Crystal; Space group; System; Method; Electron affinity [eV]
La4N2Se2S; C2/m; (001) surface, ending in Se over La, from the bulk band edges; DFT (r2SCAN); 4.1
monoclinic ordered GeTe0.75S0.25; #13; (10-1) surface plane, outermost layer Ge4Te3S, subsurface Ge4Te3S, from the bulk band edges; r2SCAN+rVV10; 3.8
orthorhombic barium strontium oxide (Ba2SrO3); #71; (001) surface plane, outermost layer half a layer of SrO, subsurface O, from the bulk band edges; DFT (r2SCAN); 0.9
monoclinic NbCeO4; -; (110) surface plane, outermost layer CeO, subsurface O, from the bulk band edges; r2SCAN+U; 1.2
antifluorite Mg2Ge; -; (111) surface plane, outermost layer Mg, subsurface Ge, from the bulk band edges; DFT (r2SCAN); 2.8
Sr3Mn2O8; R-3m; (01-15) surface, ending in O over 2 O, from the bulk band edges; r2SCAN+U; 3.7
monoclinic bismuth scandium sulfide (BiSc3S6); #11; (100) surface plane, outermost layer S, subsurface Sc, S and S, from the bulk band edges; hybrid DFT (HSE06); 3.5
trigonal barium lanthanum iron oxide (Ba2LaFe3O9); #164; (01-12) surface plane, outermost layer half a layer of O, subsurface LaFeO, from the bulk band edges; hybrid DFT (HSE06); 4.6
trigonal barium zinc oxide (BaZnO2); #152; (01-12) surface plane, outermost layer O, subsurface O and Zn, from the bulk band edges; DFT (r2SCAN); 2.2
tetragonal Sr5As2OS; #123; (101) surface plane, outermost layer half a layer of Sr2O, subsurface Sr, from the bulk band edges; r2SCAN+rVV10; 0.9
CsMnHP3O10; C2; (100) surface, ending in half a plane of O over P, O, half a plane of O and O, from the bulk band edges; r2SCAN+U; 7.2
Rb4CaBr6; R-3c; (10-11) surface, ending in Br over 2 Rb, from the bulk band edges; hybrid DFT (HSE06); 0.9
triclinic lanthanum osmium iodide (La6OsI10); #2; (011) surface plane, outermost layer I, subsurface I (out of LaI), I, La (out of LaI), La and La, from the bulk band edges; r2SCAN+rVV10; 3.8
monoclinic barium strontium calcium telluride (Ba3SrCa2Te6); #12; (512) surface plane, outermost layer BaCaTe2 (out of Ba3SrCa2Te6), subsurface Ba3SrCa2Te6, from the bulk band edges; r2SCAN+rVV10; 2.7
trigonal Al2BaSi2O8; #147; (10-10) surface plane, outermost layer half a layer of BaO2, subsurface AlSiO, from the bulk band edges; hybrid DFT (HSE06); 2.0
rhombohedral silver platinum fluoride (Ag2PtF6); #148; (0001) surface plane, outermost layer 3 F, subsurface Ag, from the bulk band edges; r2SCAN+rVV10; 5.1